Calculated properties

* monoclinic LiPbBr3 (space group P21/m): HSE06 hybrid DFT energy of formation -1.32 eV/atom
* monoclinic Li4TiSnO6 (space group C2/m): r2SCAN+D3(BJ)-ATM mean electronic relative permittivity 3.930, long-wavelength refractive index (mean over directions) 1.982
* rhombohedral Ti2Si5C7 (space group R3m): WC (remark: doubtful: it includes the strain energy of another functional's geometry) energy of formation -0.17 eV/atom
* monoclinic WAlSe4 (space group C2/m): GAM lowest optical phonon at the zone centre (negative if imaginary) 47.17 cm⁻¹
* trigonal IrSF (space group P3m1): SCAN hole mass (harmonic mean over directions) 1.396 m_e
* orthorhombic CuAl7 (space group Fmmm), cell parameters taken from AgAl7: DFT (PBEsol) density of states within about 0.2 eV of the Fermi level 0.363 states/eV per atom
* trigonal BaPtSeO6 (space group P312), cell parameters taken from BaPtTeO6: DD-r2SCANH calculated smallest direct gap 4.093 eV
* CaMg5P4 (space group P-3m1): r2SCAN+D3(BJ)-ATM hole mass (harmonic mean over directions) 0.361 m_e